First-principles data

Compound	System	Method	Remark	Result
In_As close to the HfO2–InAs(001) interface, InAs In-terminated	1.1 Å into the InAs from interface 2, the lower cation-terminated (001) face of InAs against HfO2, at a site bonded to 4 In	HSE	one site in one model; includes a wider rearrangement of the stack; not converged with the cell's size; its depth differs with its charge; this method missed its lab check	effective correlation energy U (charge +2) 0.64 eV; effective correlation energy U (charge +1) -0.35 eV
a Si vacancy near the interface of HfO2/SiO2 on Si(001)	3.0 Å into the Si from interface 1, the upper (001) face of Si against SiO2, at a site bonded to 4 Si	r²SCAN	one site in one model; a nearby site is lower; a lower state of another sort isn't counted; not converged with the cell's size; the same calculation in HSE06 missed its lab check	effective correlation energy U (charge 0) 0.29 eV; effective correlation energy U (charge -1) 0.34 eV
N on O's site near the interface of monoclinic HfO2(001) on amorphous SiO2	0.5 Å deep, m-HfO2 side of interface 2, 2×Hf + 1×Si coordinated site	HISS	one site in one model; involves a charge at which the stack's own anions bond to each other; the same calculation in HSE06 missed its lab check	effective correlation energy U (charge +1) -0.13 eV; effective correlation energy U (charge 0) 1.42 eV
O vacancy near the interface of m-ZrO2(001) on a-SiO2	0.5 Å deep, m-ZrO2 side of interface 2, 1×Si + 2×Zr coordinated site	HSE	one site in one model; a nearby site is lower; a lower state of another sort isn't counted; this method missed its lab check	effective correlation energy U (charge +1) -1.33 eV
Ga vacancy near the interface between HfO2 and GaN(0001)	depth 4.2 Å in GaN, interface 2 = N-polar (000-1) GaN meeting HfO2, 4 N nearest neighbours	HISS	one site in one model; the defect moves or rebonds away from this site; includes a wider rearrangement of the stack; the same calculation in HSE06 missed its lab check	effective correlation energy U (charge +2) 0.17 eV
N_O substitutional defect near the SiO2/Al0.25Ga0.75N interface, polar-face model	d = 2.2 Å into a-SiO2 from the metal-polar (0001) Al0.25Ga0.75N interface (#1), 2 Si nearest neighbours	HSE	one site in one model; includes a wider rearrangement of the stack; this method missed its lab check	effective correlation energy U (charge +1) 0.40 eV; effective correlation energy U (charge 0) 0.04 eV; effective correlation energy U (charge -1) 3.75 eV
gallium substituting for hafnium near the interface of amorphous HfO2 on amorphous InGaZn4O7	interface 2, depth 0.4 Å into a-HfO2, 7 oxygen neighbors	TASK	one site in one model; involves a charge at which the stack's own anions bond to each other; the same calculation in HSE06 missed its lab check	effective correlation energy U (charge 0) -0.86 eV
interstitial oxygen near the interface of SiO2 on Si3N4	amorphous Si3N4 layer, 1.4 Å away from interface 2, bonded to 2 silicon atom(s) when the charge is +2 and 2 when it is -2	TASK	one site in one model; its depth differs with its charge; the same calculation in HSE06 missed its lab check	effective correlation energy U (charge -1) -0.65 eV
a Ga dangling bond (backed by two Sb and one O) near the interface of Al2O3 on Ga-terminated GaSb(001)	0.0 Å into the GaSb from interface 1, the upper cation-terminated (001) face of GaSb against Al2O3	HISS	one site in one model; the same calculation in HSE06 failed its lab check on Si and SiC	effective correlation energy U (charge 0) -0.19 eV
O_i near the a-HfO2/a-In2O3 interface	a-In2O3 side, 2.3 Å from interface 2, nearest neighbors 1 In and 1 O (q = +2), 3 In (q = -2)	HISS	one site in one model; not converged with the cell's size; the same calculation in HSE06 missed its lab check	effective correlation energy U (charge +1) 0.34 eV
interstitial Ga near the interface of amorphous Al2O3 on amorphous InGaZn4O7	1.0 Å into the amorphous InGaZn4O7 from interface 1, bonded to 5 O at charge +3, bonded to 3 O + 1 Zn at charge +1	HISS	one site in one model; includes a wider rearrangement of the stack; the defect moves or rebonds away from this site; the same calculation in HSE06 missed its lab check	effective correlation energy U (charge +2) -1.83 eV
copper substituting for gallium near the interface of amorphous Al2O3 on amorphous InGaZnO4	interface 2, depth 0.5 Å into a-InGaZnO4, 5 oxygen neighbors	TASK	one site in one model	effective correlation energy U (charge -1) 1.44 eV
Ga on Hf's site near the interface of amorphous HfO2 on amorphous InGa3Zn2O8	1.5 Å into the amorphous HfO2 from interface 2, at a site bonded to 6 O	HSE	one site in one model; includes a wider rearrangement of the stack; involves a charge at which the stack's own anions bond to each other; this method missed its lab check	effective correlation energy U (charge 0) -0.16 eV
interstitial O near the interface of SiO2 on 4H-SiC(11-20)	1.7 Å into the 4H-SiC from interface 2, bonded to 3 Si at charge +2, bonded to 1 C + 1 Si at charge -2	r²SCAN	one site in one model; includes a wider rearrangement of the stack; the same calculation in HSE06 missed its lab check	effective correlation energy U (charge -1) 0.03 eV
interstitial H near the Ge(111)/GeO2 interface	amorphous GeO2 layer, 1.2 Å away from interface 1, bonded to 1 oxygen atom(s) when the charge is +1 and 1 when it is -1	r²SCAN	one site in one model; the H stays a proton, with its electrons on the stack's own atoms; the same calculation in HSE06 missed its lab check	effective correlation energy U (charge 0) -0.20 eV
oxygen monovacancy in the near-interface region of HfO2/SiO2 on (001) Si0.75Ge0.25 under Si-matched in-plane strain	2.5 Å inside the amorphous SiO2 layer from interface 1, the top (001) Si0.75Ge0.25 face, 2 Si neighbours bonded	HSE	one site in one model; this method missed its lab check	effective correlation energy U (charge +1) -2.08 eV
interstitial H near the interface of amorphous SiO2 on β-Ga2O3(010)	0.6 Å into the amorphous SiO2 from interface 2, bonded to 1 O at charge +1, bonded to 1 Ga at charge -1	HISS	one site in one model; the same calculation in HSE06 missed its lab check	effective correlation energy U (charge 0) -5.00 eV
gallium vacancy near the heterointerface of pseudomorphic Al0.25Ga0.75N grown on GaN(0001)	in Al0.25Ga0.75N, 1.0 Å from interface 2 (GaN (000-1), N face, against Al0.25Ga0.75N), 4 N neighbours	TASK	one site in one model; the same calculation in HSE06 missed its lab check	effective correlation energy U (charge -1) 0.38 eV; effective correlation energy U (charge -2) 0.41 eV
N vacancy near the interface of Si3N4 on polar Al0.25Ga0.75N surfaces	distance into Al0.25Ga0.75N from interface 1 of 1.4 Å, interface 1 being the metal-polar (0001) face of Al0.25Ga0.75N against Si3N4, neighbours 4 Ga	HSE	one site in one model; this method missed its lab check	effective correlation energy U (charge +2) -0.19 eV; effective correlation energy U (charge +1) 2.71 eV; effective correlation energy U (charge 0) 0.22 eV
interstitial O near the interface of amorphous HfO2 on amorphous Al2O3	1.8 Å into the amorphous HfO2 from interface 1, bonded to 2 Al + 1 O at charge +2, bonded to 4 Al at charge -2	HSE	one site in one model; the defect moves or rebonds away from this site; not converged with the cell's size; its depth differs with its charge; this method missed its lab check	effective correlation energy U (charge 0) 1.75 eV; effective correlation energy U (charge -1) -1.03 eV
an N vacancy near the interface of SiO2 on the polar faces of GaN	0.7 Å into the GaN from interface 2, the N face, (000-1), of GaN against SiO2, at a site bonded to 3 Ga + 1 Si	HSE	one site in one model; the defect moves or rebonds away from this site; this method missed its lab check	effective correlation energy U (charge +1) 4.07 eV; effective correlation energy U (charge 0) -1.52 eV
Al on Zr's site near the interface of amorphous ZrO2 on amorphous Al2O3	0.7 Å into the amorphous ZrO2 from interface 1, at a site bonded to 7 O	r²SCAN	one site in one model; includes a wider rearrangement of the stack; involves a charge at which the stack's own anions bond to each other; not converged with the cell's size; the same calculation in HSE06 missed its lab check	effective correlation energy U (charge 0) -1.01 eV
Ga replacing As near the interface between an Al2O3 overlayer and cation-terminated In0.5Ga0.5As(001)	In0.5Ga0.5As side of interface 2 between the lower cation-terminated In0.5Ga0.5As(001) surface and Al2O3, depth 0.7 Å, site bonded to 2 Ga and 2 In	HSE	one site in one model; includes a wider rearrangement of the stack; not converged with the cell's size; its depth differs with its charge; this method missed its lab check	effective correlation energy U (charge -1) -0.33 eV
gallium vacancy near the heterointerface of pseudomorphic Al0.5Ga0.5N grown on GaN(0001)	in Al0.5Ga0.5N, 1.0 Å from interface 2 (GaN (000-1), N face, against Al0.5Ga0.5N), 4 N neighbours	TASK	one site in one model; the same calculation in HSE06 missed its lab check	effective correlation energy U (charge -1) 0.50 eV; effective correlation energy U (charge -2) 0.33 eV